formula & symmetry & system & functional & remark & result \\
\hline
RuCrNbTa & P4mm & (110) facet, slab thickness = 10.9 Å & DFT (r2SCAN) & doubtful: the cells may be in different spin or electronic states, so their differences needn't come from the stated change & workfunction 4.59 eV \\
Al₄B₃P₃As₄ & R3m & neutral P monovacancy (site 1 of 3), 56 atoms per supercell & BEEF-vdW & doubtful & total magnetic moment per cell 1 μB \\